[GGA-PBEsol] copper manganese chloride CuMnCl3 (R-3): volume = 21.2 Å³/atom